Relaxed structures from a DFT study of these cases:
- an O vacancy with added N near the interface of amorphous SiO2 on β-Ga2O3(-201)
- an O vacancy near the interface of amorphous SiO2 on β-Ga2O3(-201)

They can include metastable forms and reference structures, such as a clean host or a free molecule. Learned potentials proposed many of the starting structures, and made any amorphous part.

A periodic cell (Ga60NO155Si33, charge +1, net moment 2 μB), relaxed in r2SCAN:
249
Lattice="10.5862 0 0 0.3246 10.5813 0 0 0 27.0751" pbc="T T T"
Ga 4.095 6.84 0.296
Ga 7.993 0.6 0.364
Ga 10.262 2.897 0.63
Ga 1.758 4.769 0.684
O 9.78 1.114 0.839
O 3.51 5.172 0.853
O 5.818 7.177 0.903
O 8.049 9.401 0.894
O 8.969 6.542 1.049
O 1.421 3.038 1.129
O 2.068 0.336 1.222
Ga 6.375 8.844 1.308
O 10.762 8.89 1.264
O 6.945 1.641 1.417
O 3.035 8.004 1.386
O 4.114 2.385 1.48
O 6.292 4.481 1.464
O 5.135 10.115 1.524
O 9.074 3.86 1.583
O 0.838 5.976 1.7
Ga 4.554 4.095 2.216
Ga 0.151 0.085 2.272
Ga 5.316 1.217 2.335
Ga 7.441 3.24 2.301
Ga 6.581 6.112 2.329
Ga 9.035 8.462 2.265
Ga 2.472 2.099 2.406
Ga 1.478 7.552 2.424
Ga 3.522 9.612 2.409
Ga 9.694 5.465 2.53
O 7.199 8.003 2.975
O 0.789 1.524 3.323
O 1.707 9.318 3.33
O 9.526 10.056 3.265
O 2.981 3.679 3.414
O 5.082 5.68 3.401
O 10.041 7.291 3.417
O 3.485 0.746 3.461
O 5.781 2.875 3.459
O 7.955 5.323 3.45
O 6.355 0.11 3.651
O 8.522 2.288 3.669
O 4.527 8.549 3.69
O 10.708 4.394 3.752
O 2.311 6.55 3.804
Ga 8.031 0.607 4.16
Ga 10.225 2.689 4.189
Ga 1.841 4.826 4.228
Ga 4.042 6.877 4.261
Ga 6.194 9.045 4.251
Ga 1.542 9.42 5.215
Ga 3.412 0.935 5.297
Ga 5.592 3.077 5.26
Ga 7.771 5.225 5.285
Ga 9.94 7.319 5.277
O 5.084 1.413 5.898
O 7.273 3.562 5.88
O 9.45 5.661 5.913
O 1.023 7.78 5.877
O 3.207 9.845 5.867
O 0.053 0.035 6.014
O 7.885 0.715 6.048
O 6.583 6.412 6.036
O 8.731 8.507 6.002
O 2.261 2.137 6.093
O 10.091 2.817 6.072
O 4.44 4.245 6.095
O 1.68 4.919 6.1
O 3.852 7.027 6.115
O 6.017 9.162 6.084
Ga 9.392 10.039 7.023
Ga 6.103 0.358 7.111
Ga 0.691 1.561 7.065
Ga 8.299 2.462 7.059
Ga 2.894 3.666 7.111
Ga 10.506 4.549 7.092
Ga 5.057 5.782 7.098
Ga 2.082 6.663 7.08
Ga 7.205 7.922 7.094
Ga 4.238 8.792 7.102
O 9.494 1.223 8.074
O 1.106 3.325 8.149
O 3.277 5.404 8.122
O 0.536 6.077 8.137
O 5.451 7.552 8.102
O 2.694 8.193 8.13
O 7.62 9.679 8.078
O 4.864 10.337 8.133
O 6.785 1.874 8.184
O 8.954 3.944 8.186
O 1.681 0.499 8.333
O 6.086 4.727 8.346
O 8.228 6.838 8.335
O 10.4 8.966 8.277
O 3.908 2.609 8.416
Ga 9.939 7.278 8.824
Ga 1.513 9.391 8.84
Ga 3.368 0.928 8.938
Ga 7.774 5.149 8.906
Ga 5.601 3.058 8.975
Ga 9.299 1.389 9.898
Ga 5.262 7.696 9.943
Ga 7.434 9.859 9.926
Ga 0.935 3.476 10.001
Ga 3.132 5.503 9.963
O 9.146 10.29 10.424
O 0.376 1.824 10.547
O 4.794 6.014 10.5
O 6.95 8.169 10.478
O 2.629 3.859 10.626
O 1.995 6.743 10.721
O 9.818 7.344 10.689
O 4.15 8.943 10.69
O 1.346 9.445 10.707
O 5.988 0.46 10.752
O 3.104 1.05 10.797
O 5.595 3.281 10.838
O 7.649 5.236 10.79
O 10.342 4.602 10.913
O 8.307 2.33 11.256
Ga 7.98 7.069 11.613
Ga 10.221 9.193 11.593
Ga 0.469 6.185 11.698
Ga 2.662 8.28 11.678
Ga 1.404 0.81 11.82
Ga 5.732 4.961 11.806
Ga 4.76 10.509 11.831
Ga 6.437 1.914 11.994
Ga 8.763 4.165 11.98
Ga 3.537 2.876 12.069
O 8.681 8.666 12.494
O 10.392 0.196 12.634
O 6.372 6.499 12.645
O 2.911 10.049 12.623
O 4.744 1.62 12.757
O 0.736 7.874 12.815
Ga 9.126 1.435 12.929
O 1.918 2.318 12.926
O 4.193 4.477 12.873
O 8.984 5.967 12.941
O 1.423 5.164 13.002
O 3.61 7.322 13.004
N 5.697 9.407 13.119
O 6.967 3.693 13.169
O 7.489 0.779 13.333
O 9.688 3.128 13.337
Ga 7.524 9.532 13.583
Ga 0.835 3.565 13.747
Ga 3.072 5.729 13.654
Ga 5.372 7.645 13.724
Si 8.431 6.579 14.434
Si 0.584 7.889 14.454
O 7.41 7.852 14.553
Si 6.987 3.867 14.836
O 0.909 9.394 14.917
O 1.688 6.853 15.047
O 9.809 7.227 15.036
O 7.812 5.248 15.155
O 4.804 7.22 15.387
O 7.656 2.54 15.503
O 5.497 3.973 15.503
O 0.731 4.203 15.455
O 9.249 0.372 15.587
O 3.138 5.149 15.667
Si 1.503 5.5 15.973
Si 0.484 10.438 16.083
O 1.129 1.151 16.273
Si 8.095 1.25 16.373
O 3.224 2.775 16.4
Si 4.175 4.076 16.414
O 6.844 0.328 16.847
Si 4.834 8.015 16.758
O 3.889 9.362 16.817
O 6.361 8.465 17.13
Si 2.101 2.007 17.286
O 0.937 5.968 17.376
O 0.509 9.536 17.41
O 8.893 1.703 17.691
O 4.465 4.548 17.938
O 4.218 7.117 17.973
Si 6.74 9.783 17.981
O 2.998 1.048 18.197
O 8.078 4.133 18.155
O 1.281 2.963 18.309
Si 3.795 10.105 18.275
O 9.114 6.425 18.68
Si 8.426 2.716 18.846
Si 4.847 5.893 18.808
O 6.448 6.115 18.783
Si 10.733 6.28 18.763
O 5.351 10.131 18.8
Si 0.982 9.208 18.929
O 7.988 9.529 18.989
Si 7.876 5.454 19.079
O 2.575 9.429 19.125
O 0.719 7.668 19.305
O 7.051 2.185 19.531
Si 0.599 3.445 19.718
O 0.512 5.058 19.733
O 9.694 2.822 19.836
O 10.54 10.116 19.806
Si 8.994 9.801 20.246
O 4.28 5.895 20.319
O 7.876 4.965 20.618
Si 6.922 1.552 21.032
O 1.389 3.052 21.045
O 8.091 0.454 21.088
O 5.472 0.876 21.259
O 9.095 8.56 21.283
O 3.297 10.287 21.712
Si 4.371 5.591 21.931
Si 7.28 4.351 22.003
O 7.308 2.732 22.059
O 5.717 4.724 22.148
Si 4.123 0.818 22.153
O 3.532 2.302 22.163
Si 2.322 3.337 22.331
O 3.008 4.8 22.33
O 0.871 8.796 22.522
Si 9.809 8.663 22.746
Si 2.15 9.782 22.811
O 4.497 6.88 22.909
O 8.252 4.924 23.149
O 1.176 0.588 23.295
O 9.265 10.014 23.48
O 9.299 7.354 23.555
O 4.545 0.51 23.682
O 1.454 3.099 23.707
O 3.051 9.192 24.014
Si 8.253 6.224 24.112
O 6.714 6.636 24.244
Si 0.911 1.726 24.386
Si 5.204 7.18 24.373
Si 4.392 9.894 24.638
O 9.918 1.606 24.74
O 5.513 8.759 24.653
Si 8.986 0.246 24.877
O 7.667 0.725 25.65
O 8.709 5.802 25.589
O 4.264 6.668 25.572
O 1.659 1.434 25.812
O 9.915 9.698 25.898
O 4.073 10.475 26.119
O 0.231 7.227 26.304
O 1.796 9.378 26.329
Si 2.25 0.173 26.661
O 10.704 4.634 26.707
Si 0.363 8.781 26.683
Si 9.777 6.041 26.751

A periodic cell (Ga60NO155Si33, charge +4, net moment 1 μB), relaxed in r2SCAN:
249
Lattice="10.5862 0 0 0.3246 10.5813 0 0 0 27.0751" pbc="T T T"
Ga 8.001 0.595 0.324
Ga 4.107 6.819 0.259
Ga 10.291 2.898 0.553
Ga 1.764 4.79 0.663
O 9.77 1.133 0.846
O 3.519 5.173 0.913
O 5.819 7.171 0.9
O 8.057 9.412 0.906
O 8.974 6.545 1.046
O 1.44 3.057 1.137
O 2.08 0.387 1.207
Ga 6.38 8.841 1.231
O 10.767 8.9 1.256
O 6.939 1.634 1.4
O 3.052 8.003 1.359
O 4.156 2.415 1.539
O 6.29 4.498 1.494
O 5.152 10.13 1.493
O 9.11 3.848 1.56
O 0.858 5.978 1.708
Ga 0.13 0.086 2.244
Ga 7.47 3.241 2.223
Ga 4.561 4.237 2.291
Ga 6.629 6.148 2.322
Ga 9.043 8.458 2.251
Ga 3.522 9.616 2.338
Ga 5.399 1.138 2.388
Ga 2.376 2.093 2.443
Ga 1.483 7.573 2.39
Ga 9.712 5.469 2.501
O 7.206 8.005 2.969
O 0.755 1.518 3.343
O 1.731 9.341 3.308
O 9.536 10.052 3.273
O 3.512 0.802 3.418
O 5.687 2.852 3.42
O 2.995 3.676 3.393
O 7.98 5.329 3.439
O 5.123 5.729 3.443
O 10.059 7.302 3.412
O 6.373 0.103 3.688
O 8.473 2.308 3.661
O 10.712 4.405 3.744
O 4.522 8.602 3.686
O 2.324 6.574 3.79
Ga 8.061 0.603 4.164
Ga 10.183 2.716 4.156
Ga 1.842 4.854 4.191
Ga 6.21 9.023 4.245
Ga 4.039 6.933 4.255
Ga 5.587 3.078 5.245
Ga 1.559 9.435 5.187
Ga 3.431 0.942 5.269
Ga 7.78 5.241 5.264
Ga 9.965 7.332 5.262
O 5.09 1.422 5.905
O 7.262 3.577 5.859
O 9.452 5.682 5.915
O 1.042 7.806 5.89
O 3.216 9.871 5.874
O 0.065 0.038 6.004
O 7.892 0.723 6.047
O 10.081 2.83 6.048
O 6.607 6.428 6.048
O 8.768 8.512 6.026
O 2.278 2.137 6.082
O 4.452 4.266 6.069
O 1.693 4.944 6.07
O 3.869 7.064 6.121
O 6.037 9.173 6.089
Ga 0.683 1.575 7.021
Ga 8.302 2.476 7.03
Ga 9.424 10.047 7.021
Ga 6.127 0.365 7.103
Ga 2.897 3.693 7.059
Ga 10.515 4.567 7.054
Ga 5.075 5.798 7.073
Ga 2.1 6.69 7.073
Ga 7.237 7.931 7.092
Ga 4.262 8.812 7.096
O 9.487 1.231 8.051
O 1.118 3.352 8.102
O 3.298 5.42 8.091
O 0.561 6.08 8.136
O 5.476 7.587 8.119
O 7.655 9.692 8.08
O 6.798 1.89 8.187
O 8.965 3.948 8.183
O 2.738 8.211 8.184
O 4.877 10.355 8.164
O 1.643 0.525 8.339
O 10.434 8.988 8.333
O 3.908 2.656 8.4
O 6.087 4.764 8.357
O 8.247 6.863 8.371
Ga 3.339 0.982 8.836
Ga 9.972 7.282 8.827
Ga 5.611 3.083 8.949
Ga 7.791 5.161 8.896
Ga 1.546 9.409 8.867
Ga 9.253 1.432 9.857
Ga 0.92 3.557 9.93
Ga 3.164 5.479 9.916
Ga 5.322 7.718 9.944
Ga 7.552 9.841 9.915
O 0.332 1.91 10.466
O 4.771 6.075 10.526
O 6.989 8.203 10.517
O 9.236 10.309 10.451
O 2.629 3.856 10.6
O 6.117 0.47 10.749
O 3.055 0.969 10.744
O 1.993 6.703 10.678
O 9.86 7.38 10.71
O 5.584 3.312 10.827
O 7.651 5.25 10.797
O 1.509 9.48 10.826
O 10.336 4.637 10.897
O 4.264 8.945 10.912
O 8.304 2.337 11.264
Ga 4.512 0.052 11.549
Ga 1.353 0.92 11.64
Ga 8.033 7.08 11.604
Ga 2.706 8.131 11.614
Ga 10.285 9.191 11.633
Ga 0.485 6.168 11.727
Ga 5.739 4.992 11.788
Ga 6.472 1.992 12.004
Ga 8.779 4.163 11.969
Ga 3.536 2.965 12.084
O 8.714 8.691 12.529
O 10.481 0.228 12.619
O 4.724 1.603 12.647
O 6.381 6.544 12.615
O 0.771 7.858 12.825
O 1.938 2.285 12.873
O 4.2 4.546 12.884
O 8.988 5.966 12.943
Ga 9.155 1.421 12.958
O 1.477 5.141 12.989
O 3.615 7.408 13.068
O 6.948 3.668 13.17
O 7.499 0.746 13.323
O 9.716 3.122 13.307
N 5.562 9.612 13.54
Ga 7.695 9.54 13.742
Ga 0.865 3.546 13.751
Ga 3.072 5.781 13.765
Ga 5.434 7.555 13.805
Si 8.433 6.55 14.438
O 7.373 7.849 14.534
Si 0.589 7.876 14.477
O 5.043 10.214 14.476
Si 6.961 3.834 14.857
O 0.902 9.383 14.908
O 1.665 6.803 15.05
O 9.776 7.256 15.026
O 7.772 5.242 15.134
O 0.708 4.18 15.441
O 4.764 7.143 15.405
O 9.203 0.313 15.545
O 7.647 2.504 15.484
O 5.471 3.946 15.499
O 3.115 5.119 15.701
Si 1.476 5.456 16.018
Si 0.456 10.416 16.094
O 1.08 1.143 16.245
O 3.196 2.73 16.345
Si 8.074 1.215 16.383
Si 4.154 4.02 16.439
O 6.825 0.275 16.818
Si 4.78 7.945 16.798
O 3.804 9.261 16.843
O 6.312 8.427 17.088
Si 2.078 1.977 17.264
O 0.878 5.95 17.383
O 0.479 9.508 17.407
O 8.909 1.663 17.667
O 4.439 4.465 17.961
O 4.188 7.022 17.988
Si 6.7 9.733 17.969
O 2.981 1.004 18.142
O 8.135 4.096 18.155
O 1.29 2.96 18.278
Si 3.744 10.058 18.282
O 6.434 6.034 18.75
O 9.09 6.402 18.717
Si 8.467 2.675 18.85
Si 4.837 5.812 18.838
Si 10.705 6.252 18.805
O 5.31 10.075 18.775
Si 0.93 9.191 18.95
O 7.947 9.467 18.962
Si 7.868 5.402 19.093
O 2.519 9.431 19.151
O 0.7 7.644 19.315
O 7.08 2.149 19.501
Si 0.634 3.407 19.72
O 0.512 5.019 19.747
O 9.739 2.755 19.836
O 10.462 10.093 19.796
Si 8.924 9.748 20.248
O 4.285 5.843 20.346
O 7.841 4.91 20.625
Si 6.865 1.534 21.002
O 1.486 2.997 21.004
O 7.963 0.367 21.093
O 5.358 0.972 21.158
O 9.064 8.505 21.276
O 3.229 10.324 21.717
O 7.283 2.689 22.047
Si 7.252 4.307 22.02
Si 4.355 5.562 21.968
Si 4.101 0.801 22.164
O 5.695 4.691 22.196
O 3.491 2.257 22.423
Si 2.297 3.321 22.37
O 2.987 4.78 22.358
O 0.841 8.795 22.516
Si 9.785 8.626 22.734
Si 2.111 9.785 22.819
O 4.484 6.862 22.939
O 8.223 4.889 23.163
O 1.126 0.563 23.372
O 9.216 9.969 23.472
O 4.693 0.311 23.588
O 9.303 7.316 23.559
O 1.316 3.125 23.68
O 3.032 9.183 24.006
Si 8.237 6.203 24.101
O 6.714 6.665 24.249
Si 0.798 1.756 24.373
Si 5.177 7.116 24.413
Si 4.375 9.867 24.637
O 9.802 1.62 24.708
Si 8.918 0.231 24.84
O 5.394 8.668 24.903
O 7.596 0.68 25.638
O 8.692 5.783 25.591
O 4.252 6.475 25.575
O 1.496 1.513 25.856
O 9.894 9.733 25.906
O 3.68 0.057 26.034
O 0.223 7.244 26.302
O 1.787 9.413 26.335
Si 2.189 0.247 26.616
O 10.724 4.648 26.697
Si 9.77 6.052 26.722
Si 0.351 8.804 26.657

A periodic cell (Ga60NO155Si33, charge +2, net moment 1 μB), relaxed in r2SCAN:
249
Lattice="10.5862 0 0 0.3246 10.5813 0 0 0 27.0751" pbc="T T T"
Ga 4.104 6.839 0.288
Ga 8.003 0.604 0.358
Ga 10.275 2.9 0.617
Ga 1.765 4.777 0.676
O 9.787 1.121 0.841
O 3.516 5.181 0.871
O 5.826 7.184 0.902
O 8.062 9.409 0.905
O 8.972 6.536 1.046
O 1.429 3.049 1.135
O 2.073 0.34 1.218
Ga 6.386 8.85 1.293
O 10.769 8.887 1.269
O 6.963 1.644 1.423
O 3.054 8.009 1.39
O 4.125 2.395 1.483
O 6.302 4.491 1.469
O 5.149 10.123 1.522
O 9.095 3.856 1.594
O 0.857 5.977 1.714
Ga 4.563 4.106 2.214
Ga 0.164 0.096 2.262
Ga 5.33 1.226 2.325
Ga 7.455 3.249 2.293
Ga 6.592 6.123 2.326
Ga 9.044 8.476 2.273
Ga 2.483 2.109 2.402
Ga 1.491 7.564 2.413
Ga 3.534 9.622 2.396
Ga 9.708 5.473 2.519
O 7.206 8.015 2.982
O 0.802 1.531 3.327
O 1.722 9.329 3.331
O 9.542 10.069 3.274
O 2.995 3.686 3.425
O 7.971 5.338 3.447
O 5.099 5.694 3.414
O 10.052 7.303 3.423
O 3.497 0.755 3.462
O 5.794 2.884 3.458
O 6.357 0.13 3.664
O 8.524 2.309 3.686
O 4.528 8.577 3.711
O 10.712 4.418 3.767
O 2.317 6.579 3.82
Ga 8.04 0.62 4.15
Ga 10.236 2.705 4.167
Ga 1.853 4.847 4.21
Ga 6.204 9.06 4.248
Ga 4.053 6.896 4.257
Ga 1.577 9.431 5.206
Ga 3.447 0.943 5.29
Ga 5.616 3.087 5.251
Ga 7.793 5.245 5.272
Ga 9.974 7.332 5.276
O 5.106 1.433 5.925
O 7.287 3.59 5.893
O 9.464 5.684 5.927
O 1.046 7.807 5.907
O 3.228 9.868 5.9
O 0.094 0.038 6.029
O 7.906 0.726 6.049
O 6.619 6.433 6.048
O 8.781 8.518 6.037
O 2.299 2.138 6.112
O 10.117 2.833 6.063
O 4.474 4.256 6.099
O 1.705 4.943 6.095
O 3.879 7.051 6.127
O 6.054 9.182 6.096
Ga 0.719 1.574 7.048
Ga 8.329 2.48 7.026
Ga 9.434 10.053 7.026
Ga 6.143 0.371 7.115
Ga 2.923 3.682 7.091
Ga 10.534 4.57 7.069
Ga 5.093 5.796 7.082
Ga 2.109 6.684 7.083
Ga 7.247 7.939 7.099
Ga 4.275 8.808 7.104
O 9.521 1.234 8.042
O 1.138 3.358 8.129
O 3.31 5.413 8.107
O 0.56 6.094 8.149
O 5.494 7.579 8.11
O 7.668 9.706 8.103
O 6.834 1.891 8.206
O 8.988 3.946 8.203
O 2.74 8.208 8.179
O 4.901 10.349 8.163
O 10.44 9.002 8.347
O 1.684 0.535 8.386
O 3.931 2.634 8.444
O 6.107 4.761 8.363
O 8.26 6.865 8.362
Ga 9.971 7.299 8.848
Ga 3.393 0.951 8.925
Ga 7.808 5.167 8.906
Ga 1.558 9.413 8.871
Ga 5.638 3.079 8.971
Ga 9.261 1.467 9.828
Ga 3.18 5.478 9.93
Ga 5.338 7.732 9.935
Ga 7.52 9.898 9.949
Ga 0.934 3.572 9.953
O 0.338 1.926 10.493
O 4.787 6.084 10.521
O 7.003 8.227 10.511
O 9.223 10.362 10.474
O 2.643 3.861 10.625
O 1.984 6.705 10.652
O 9.839 7.419 10.731
O 6.057 0.502 10.768
O 3.091 0.947 10.827
O 5.615 3.336 10.835
O 7.662 5.291 10.795
O 4.239 8.96 10.781
O 1.49 9.47 10.821
O 10.353 4.676 10.893
O 8.321 2.412 11.195
Ga 2.743 8.149 11.529
Ga 4.521 0.014 11.748
Ga 1.39 0.929 11.65
Ga 0.49 6.208 11.725
Ga 8.013 7.147 11.662
Ga 10.267 9.218 11.657
Ga 5.757 5.009 11.788
Ga 6.479 1.991 12.03
Ga 8.78 4.221 11.952
Ga 3.56 2.983 12.114
O 10.528 0.25 12.629
O 6.388 6.547 12.625
O 8.703 8.761 12.596
O 4.75 1.694 12.71
Ga 9.208 1.488 12.785
O 0.717 7.85 12.837
O 1.943 2.318 12.89
O 4.21 4.583 12.889
O 1.48 5.182 12.998
O 8.969 5.982 12.961
O 3.575 7.431 13.013
O 7.607 0.811 13.222
O 6.95 3.686 13.175
O 9.723 3.17 13.272
N 5.386 9.54 13.313
Ga 0.864 3.584 13.728
Ga 3.092 5.824 13.74
Ga 5.43 7.671 13.72
Ga 7.799 9.631 13.935
O 5.993 10.215 14.289
Si 8.4 6.538 14.462
Si 0.547 7.849 14.473
O 7.396 7.842 14.559
Si 6.932 3.822 14.848
O 0.808 9.373 14.902
O 1.674 6.836 15.067
O 9.779 7.18 15.071
O 7.75 5.216 15.16
O 4.775 7.161 15.33
O 0.691 4.197 15.434
O 7.597 2.483 15.497
O 5.437 3.906 15.505
O 9.039 0.183 15.591
O 3.103 5.118 15.692
Si 1.471 5.471 15.995
Si 0.349 10.377 16.09
O 0.941 1.134 16.242
O 3.114 2.72 16.342
Si 7.978 1.197 16.402
Si 4.108 3.992 16.418
Si 4.772 7.939 16.73
O 3.788 9.252 16.798
O 6.721 0.327 16.922
O 6.284 8.426 17.118
Si 1.983 1.955 17.236
O 0.89 5.941 17.383
O 0.425 9.466 17.4
O 8.869 1.636 17.658
O 4.393 4.433 17.949
O 4.164 6.999 17.911
Si 6.629 9.732 18.011
O 2.873 0.954 18.099
O 8.077 4.06 18.137
Si 3.683 10.022 18.244
O 1.222 2.929 18.281
O 9.046 6.378 18.642
O 6.394 6.01 18.723
Si 8.411 2.644 18.837
Si 4.794 5.8 18.788
Si 10.66 6.232 18.765
O 5.224 10.054 18.8
Si 0.885 9.153 18.935
O 7.875 9.471 19.018
Si 7.83 5.383 19.052
O 2.478 9.367 19.121
O 0.629 7.618 19.322
O 7.032 2.122 19.509
Si 0.559 3.392 19.71
O 0.429 5.002 19.723
O 9.671 2.732 19.833
O 10.438 10.074 19.783
O 4.247 5.855 20.303
Si 8.905 9.747 20.261
O 7.834 4.915 20.595
Si 6.872 1.517 21.022
O 1.378 3.016 21.02
O 8.019 0.401 21.109
O 5.41 0.862 21.212
O 9.042 8.512 21.296
O 3.247 10.268 21.697
Si 4.337 5.564 21.922
O 7.263 2.7 22.042
Si 7.243 4.318 21.992
Si 4.081 0.79 22.135
O 5.682 4.697 22.137
O 3.499 2.277 22.181
Si 2.289 3.314 22.323
O 2.971 4.778 22.317
O 0.835 8.773 22.512
Si 9.777 8.629 22.75
Si 2.115 9.756 22.807
O 4.471 6.851 22.902
O 8.221 4.896 23.132
O 1.145 0.56 23.306
O 9.235 9.98 23.487
O 4.538 0.462 23.649
O 9.279 7.319 23.563
O 1.408 3.082 23.69
O 3.026 9.166 24.003
Si 8.228 6.189 24.106
O 6.69 6.603 24.244
Si 0.876 1.711 24.38
Si 5.18 7.148 24.366
Si 4.37 9.867 24.622
O 9.882 1.594 24.73
O 5.484 8.726 24.662
Si 8.96 0.23 24.871
O 8.694 5.767 25.584
O 4.244 6.633 25.57
O 7.644 0.706 25.652
O 1.623 1.432 25.814
O 9.907 9.702 25.907
O 4.056 10.477 26.096
O 10.8 7.225 26.299
O 1.79 9.369 26.335
Si 2.238 0.174 26.649
O 10.708 4.637 26.709
Si 9.764 6.034 26.736
Si 0.354 8.777 26.681
